DFT results

| Crystal | Symmetry | System | Method | Remark | Result |
|---|---|---|---|---|---|
| K2AgF4 | Cmmm | - | LDA | doubtful | density of states within about 0.4 eV of the Fermi level 0.494 states/eV per atom |
| ordered Zr0.5Ti0.5Si2 | C2/m | under biaxial strain of +0.5% in the (010) plane | LDA | - | density of states within about 0.4 eV of the Fermi level 0.315 states/eV per atom |
| Mo3VS7Se | P3m1 | -0.5% biaxial strain in the (0001) plane | rev-vdW-DF2 | - | density of states within about 0.4 eV of the Fermi level 0.185 states/eV per atom; spin polarisation near the Fermi level -14.32 %; largest spin moment on one atom 0.665 μB; energy relative to the unstrained cell 0.789 meV/atom; mean in-plane stress, positive in tension -1.285 GPa |
| MnZnTiO4 | Imma | - | PBE | - | density of states within about 0.4 eV of the Fermi level 0.319 states/eV per atom; spin polarisation near the Fermi level 47.55 %; largest spin moment on one atom 3.836 μB |
| ordered Hf0.5Zr0.5TaO4 | P-4m2 | - | r2SCAN | doubtful | density of states within about 0.4 eV of the Fermi level 0.539 states/eV per atom |
| HfTaSi3Ge | Cm | - | WC | - | density of states within about 0.4 eV of the Fermi level 0.404 states/eV per atom |
| FeCl2 | C2/m | - | PBEsol | not the ground state; doubtful | density of states within about 0.4 eV of the Fermi level 0.953 states/eV per atom |
| IrPt4Al7 | P2/m | under 16 GPa | PBE | - | density of states within about 0.4 eV of the Fermi level 0.310 states/eV per atom |